Simulation summary

Y2Ti2Ga2B [C2/m] by r2SCAN meta-GGA => B_0 86 GPa
Cu₂CoGeO₅ [#12] by PET-OMat-S (machine-learned potential) => B_0 101 GPa
ZnHg4SeTe4 [P1] by PET-OMat-S+D3(BJ) (machine-learned potential) => B_0 42 GPa
NiIr₂Si₂ [#12] by r2SCAN meta-GGA => B_0 231 GPa
VSn₂O₆ [#12] by DFT (PBEsol) => B_0 138 GPa
Cd₄ZnS₄Te [#119] by PET-OMat-S (machine-learned potential) => B_0 51 GPa
Ca4MgAg [P4/mmm] by HSE06 hybrid DFT => B_0 23 GPa
Co₂Si₃Ge [#224] by DFT (PBEsol) => B_0 183 GPa
In₂ZrF₆ [#164] by rVV10 => B_0 21 GPa
RbNa₂P [#59] by PET-MAD-S 1.6 (machine-learned potential) => B_0 18 GPa
CaPdAs₂ [#63] by PET-OMat-S (machine-learned potential) => B_0 79 GPa
MoNi2 [P6/mmm] by PET-OMat-S (machine-learned potential) => B_0 229 GPa
LiFeSn2O6 [R3] by SevenNet-0 (machine-learned potential) => B_0 124 GPa
Zr₂Ti₂N₃ [#12] by MACE-MPA-0 (machine-learned potential) => B_0 210 GPa
Rh3Pb [Fmmm] by r2SCAN meta-GGA => B_0 204 GPa
SnPt₃S₈ [#10] by rVV10 => B_0 47 GPa
Rh₃Ga₂Al₂ [#166] by PET-OMat-S (machine-learned potential) => B_0 147 GPa
CsRbCa₂H₆ [#225] by r2SCAN meta-GGA => B_0 25 GPa
GaB2As3 [Cm] by r2SCAN meta-GGA => B_0 111 GPa
wolframite-type magnesium molybdate [#13] by PET-OMat-S (machine-learned potential) => B_0 126 GPa
Cr₂In₄Se₇S [#8] by PET-OMat-S (machine-learned potential) => B_0 47 GPa
Ba₂Mn₂Al₅In [#139] by PET-OMat-S (machine-learned potential) => B_0 59 GPa
GaBiTe₂ [#166] by PET-MAD-S 1.6 (machine-learned potential) => B_0 33 GPa
BaSrMgZnN [#47] by DFT (PBEsol) => B_0 42 GPa